triclinic C4H5N3O5 in P-1; rVV10 (remark: doubtful); mean electron mass 5.38 electron masses
SrTa2O6 in C2/m, +1.5% biaxial strain in the (100) plane; r2SCAN; mean electron mass 1.16 electron masses